DFT results

α-cristobalite SiO2(101) with 4.9 single silanols per nm², Cl atom (in Cl3HOW; bonded to W; accepting an H bond from O) of the adsorbed product of the step O-WCl4* + H2O → O-WCl3(OH)* + HCl (earlier: WCl5 binds at O-H and loses Cl as HCl), coverage 0.61 per nm² by HSE06 ΔSCF on r2SCAN+rVV10 geometries (remark: not checked against measurements; the product may have lower forms) -> Cl 2p3/2 XPS chemical shift referenced to the Cl atom bonded to H in the free HCl molecule -2.98 eV